* MnCu4Al5 [P4/mmm, tetragonal], -2.25% isotropic strain within the (100) plane: PBEsol theoretical band gap 0.0 eV
* BaCa3Rh6Cu2 [R3m, rhombohedral], uniaxial strain ε = -2.4% along [0001]: HSE12s theoretical band gap 0.0 eV
* Ag3CuSn2 [Amm2, orthorhombic]: LDA theoretical band gap 0.0 eV
* IrSn2 [Fm-3m, cubic], -0.8% isotropic strain within the (001) plane: BLYP theoretical band gap 0.0 eV [experiment: unstrained IrSn2 (Fm-3m): band gap 0 eV (a metal, no gap)]
* RuCu4Au4 [I4/mmm, tetragonal], fixed RuCu4Ni4 cell: PBEsol theoretical band gap 0.0 eV
* Tl4HClBr2 [P2/m]: r2SCAN theoretical band gap 1.8 eV
* NiN4H6O4 [C2/m, monoclinic], 6 GPa: vdW-DF-cx theoretical band gap 1.0 eV
* AlGaS2Te [Pmm2], +4.5% shear strain between [100] and [001]: SCAN0 theoretical band gap 4.1 eV